First-principles data

According to r²SCAN, PtIrNiAl in R3m has a D(E) averaged from about 0.2 eV below to about 0.2 eV above EF of 0.917 states/eV per atom. At the LDA level, InBNAs in P3m1 (on the lattice of GaBNAs) (remark: doubtful) shows a D(E) averaged from about 0.2 eV below to about 0.2 eV above EF of 0.294 states/eV per atom and a mean magnitude of the group velocity on the Fermi surface of 8.541 10⁵ m/s. According to PBEsol, LiAgAuSn in F-43m has a D(E) averaged from about 0.2 eV below to about 0.2 eV above EF of 0.227 states/eV per atom, an elastic constant C11 of 84.39 GPa, an elastic constant C12 of 86.93 GPa and an elastic constant C44 of 46.91 GPa. At the PBEsol level, δ′-NbN in P63/mmc (+1% biaxial strain in the (0001) plane, other dimensions held) shows a D(E) averaged from about 0.2 eV below to about 0.2 eV above EF of 0.214 states/eV per atom, a mean magnitude of the group velocity on the Fermi surface of 4.693 10⁵ m/s, an E_strained − E_unstrained of 5.234 meV atom⁻¹ and a ⟨σ∥⟩ (tension positive) of 8.081 GPa. At the PBE level, CaLiMg2 in P4/mmm (+3.6% biaxial strain in the (001) plane, other dimensions held) shows a D(E) averaged from about 0.2 eV below to about 0.2 eV above EF of 0.579 states/eV per atom and a ⟨σ∥⟩ (tension positive) of 1.739 GPa. At the PBEsol level, ordered Sn0.5Ge0.5 in P3m1 shows a D(E) averaged from about 0.2 eV below to about 0.2 eV above EF of 0.528 states/eV per atom and a mean magnitude of the group velocity on the Fermi surface of 9.917 10⁵ m/s. According to PBE+D3, Ga2PBi in R3m has a D(E) averaged from about 0.2 eV below to about 0.2 eV above EF of 0.165 states/eV per atom and a mean magnitude of the group velocity on the Fermi surface of 4.406 10⁵ m/s. According to PBE, Sn in Imma (-4.5% biaxial strain in the (001) plane, other dimensions held) has a D(E) averaged from about 0.2 eV below to about 0.2 eV above EF of 0.428 states/eV per atom, a mean magnitude of the group velocity on the Fermi surface of 13.19 10⁵ m/s and a ⟨σ∥⟩ (tension positive) of -7.394 GPa.